DFT results

Calculations on a neutral I-on-Ge antisite defect in Cs<sub>2</sub>GeI<sub>4</sub> [I4/mmm, No. 139] (35-atom cell) with r2SCANh yield a calculated largest gap near E<sub>F</sub> of 1.800 eV and a highest spin magnetic moment among all atomic sites of 0.893 Bohr magnetons.
Calculations on an Ag atom occupying a Si lattice site in SiN<sub>2</sub> [Pa-3, No. 205] (1 in 16) with r2SCAN yield an energy of substitution of 8.35 eV.
With r2SCAN, we obtain for LuLi<sub>5</sub> [C2/m, No. 12] a mass per unit volume of 2.639 g cm⁻³, an avg. NN distance r<sub>NN</sub> of 2.973 Å, a lattice parameter along the a axis of 11.48 Å, a cell parameter along the b axis of 3.287 Å, a cell length c of 7.366 Å and a conventional unit cell angle β of 108.3 deg.
With PBEsol, we obtain for a (11-20) slab of ZrTiAs<sub>2</sub> [P6<sub>3</sub>mc, No. 186] (3.7 Å film) an electronic density of states near the Fermi level (within about 0.2 eV) of 0.596 states/eV per atom.
With vdW-DF2, we obtain for Pt<sub>4</sub>CuGa [C2/m, No. 12] an electronic density of states near the Fermi level (within about 0.2 eV) of 0.463 states/eV per atom.
Calculations on a neutral Cu-on-Ga antisite (4-fold site) in La2Cu4Ga3Sn [P-4m2] (30-atom cell, from the pure elements) with PET-OMat-S (machine-learned potential) yield a formation enthalpy of 0.81 eV.
Calculations on Ag<sub>3</sub>TaSSe<sub>3</sub> [R3m, No. 160] with r2SCAN yield a heat of formation of -0.52 eV/atom.
Calculations on a (110) slab of indium monobismuthide [I4/m, No. 87] (8.5 Å film) with PBEsol (remark: doubtful) yield an electronic density of states near the Fermi level (within about 0.2 eV) of 0.617 states/eV per atom.
Calculations on a sheet of PbAt<sub>2</sub> [R-3m, No. 166] (1 layer) with HSE06 yield an average electron effective mass of 0.20 m₀.
Calculations on a neutral Ge vacancy in GeSi<sub>2</sub> [P6<sub>3</sub>/mmc, No. 194] (36-atom cell) with optB86b-vdW (remark: doubtful: the moment doesn't fit the electron count, so bands are partly filled on this k-mesh) yield a total magnetic moment per cell of 0.651 Bohr magnetons and a highest spin magnetic moment among all atomic sites of 0.129 Bohr magnetons.
Calculations on the (110) surface of La3Ir3Ga2 [Cmcm] (7.8 Å film) with HSE06 yield a work function Φ of 2.58 eV.
With PET-MAD-S 1.6 (machine-learned potential), we obtain for a neutral Sb-on-P antisite defect in Al<sub>5</sub>PSb<sub>4</sub> [Imm2, No. 44] (70-atom cell, from the pure elements) a formation enthalpy of 0.64 eV.
With r2SCAN+D3(BJ)-ATM+SOC, we obtain for a (010) slab of CdHg<sub>2</sub>Te<sub>3</sub> [Cc, No. 9] (6.9 Å film) (remark: doubtful: it includes the strain energy of another functional's geometry) a surface energy of 0.31 J/m2.
With HISS, we obtain for a (100) slab of Fe<sub>2</sub>PdAl<sub>2</sub>B<sub>2</sub> [Cmmm, No. 65] (7.2 Å film) (remark: doubtful: it includes the strain energy of another functional's geometry) a surface energy of 2.38 J/m2.
With HSE06, we obtain for AgCuGa<sub>2</sub>Te<sub>2</sub>Se<sub>2</sub> [C2, No. 5] a calculated VBM–CBM gap of 1.19 eV.
With PBEsol, we obtain for Ca<sub>2</sub>AgGa<sub>5</sub> [P2<sub>1</sub>/m, No. 11] a lattice parameter along the a axis of 4.234 Å, a cell parameter along the b axis of 9.122 Å and a cell length c of 8.592 Å.
With SevenNet-0 (machine-learned potential), we obtain for Zr<sub>2</sub>TiNb<sub>2</sub>N<sub>5</sub> [I4mm, No. 107] a C44 of 65.91 GPa, a ν<sub>VRH</sub> of 0.354, an isotropic aggregate V<sub>P</sub> of 7.746 km/s, a polycrystalline transverse sound velocity of 3.680 km/s and a θ<sub>D</sub> from the mean sound velocity of 547.8 K.
With PBEsol, we obtain for TiNb<sub>2</sub>Mo<sub>3</sub> [Cmm2, No. 35] an electronic density of states near the Fermi level (within about 0.4 eV) of 0.943 states/eV per atom.
Calculations on the (11-20) surface of ScPdGa [P-6m2] (10.9 Å film) with PBEsol yield an electronic density of states near the Fermi level (within about 0.2 eV) of 0.743 states/eV per atom.
With HISS, we obtain for the (100) surface of Na2SrCoO4 [I-4] (11.4 Å film) a magnetic moment of 0.38 Bohr magnetons per atom.
Calculations on a neutral W vacancy (site 1 of 3) in TaW<sub>7</sub> [P-4m2, No. 115] (32-atom cell, W-rich) with PBEsol yield a formation enthalpy of 4.26 eV.
With r2SCAN, we obtain for a (010) slab of RbKSe<sub>5</sub> [Cm, No. 8] (8.4 Å film) a calculated lowest direct bandgap of 1.376 eV.
Calculations on a Ca atom occupying a Sr lattice site in Sr<sub>2</sub>WAgO<sub>6</sub> [C2/m, No. 12] (1 in 6) with r2SCAN-L (remark: doubtful: it includes the strain energy of another functional's geometry) yield an energy of substitution of 0.06 eV.
With r2SCAN, we obtain for Al substituting for Pd (11-fold site) in Pd2Si [P-62m] (5.56% Al) a lattice parameter along the a axis of 6.564 Å, a cell length c of 3.403 Å, a doped-site bond distance d<sub>avg</sub>, averaged over the 11 nearest neighbours of 2.729 Å and a change in cell volume per atom of 0.335 %.
With r2SCAN, we obtain for a (100) slab of Mn<sub>3</sub>Zn<sub>2</sub>Ga<sub>2</sub> [C2/m, No. 12] (4.5 Å film) (remark: doubtful: it includes the strain energy of another functional's geometry) a surface energy of 1.41 J/m2.
Calculations on ThSi2-type yttrium disilicide [I4<sub>1</sub>/amd, No. 141] with HSE06 yield a calculated VBM–CBM gap of 0.00 eV. Measurements on YSi2 (phase not stated) find a band gap of 0 eV (metallic, no gap).
With r2SCAN+D3(BJ), we obtain for an I atom occupying a S lattice site in ZrSn<sub>2</sub>S<sub>6</sub> [P-31m, No. 162] (1 in 18) an energy of substitution of 0.09 eV.
Calculations on the (11-20) surface of FrLuSe2 [R-3m] (6.2 Å film) with HSE12s yield a valence band maximum below the vacuum level of 4.25 eV.
With PBEsol, we obtain for Na<sub>2</sub>HgSnSe<sub>4</sub> [I-42m, No. 121] a calculated VBM–CBM gap of 1.15 eV.
With r2SCAN+rVV10, we obtain for the (110) surface of InSb-IV [Cmcm] (13.0 Å film) (remark: doubtful) an electronic density of states near the Fermi level (within about 0.2 eV) of 0.443 states/eV per atom.
With PBEsol, we obtain for the (11-20) surface of Zr2TaMoC4 [R3m] (4.8 Å film) a work function Φ of 3.78 eV.
With PET-OMAD-S (machine-learned potential), we obtain for neutral interstitial Au in Ca<sub>2</sub>AuZn<sub>4</sub>Si<sub>3</sub> [P-4m2, No. 115] (30-atom cell, from the pure elements) a formation enthalpy of 1.15 eV.